r²SCAN+rVV10 on r²SCAN geometries predicts that one impact of a neutral 50 eV Ar atom on unsupported ML h-BN (incident at 30° from the normal, on a line that passes 1.61 Å from B at the top and 0.39 Å from N at the top, slab at 0 K, at the moment of the greatest force on the projectile) (remark: not checked against measurements; one trajectory, not a mean) has a P.E. w.r.t. the resting slab and a non-interacting projectile of 16.39 eV.

HSE06 on r²SCAN geometries predicts that one impact of a neutral 50 eV Xe atom on clean Si(100)-p(2×2) with buckled dimers (perpendicular incidence, nominal impact point 0.1 Å from the topmost Si, incidence axis 0.10 Å from Si in the top layer and 1.82 Å from Si 1.4 Å below that layer, Ts = 0 K, evaluated at the projectile's force maximum) (remark: not checked against measurements; one trajectory, not a mean) has a P.E. w.r.t. the resting slab and a non-interacting projectile of 8.55 eV.

RPBE on r²SCAN geometries predicts that one impact of a neutral 25 eV Ar atom on single-silanol α-cristobalite SiO2(101) (4.9 nm⁻²) dosed with 2.5 nm⁻² HF (perpendicular impact, aimed 1.30 Å laterally from an O atom 1.1 Å beneath the top and 0.26 Å from a Si atom 2.1 Å beneath the top, 0 K slab, at the instant of greatest force on the projectile) (remark: not checked against measurements; one trajectory, not a mean) has a P.E. w.r.t. the resting slab and a non-interacting projectile of 14.04 eV.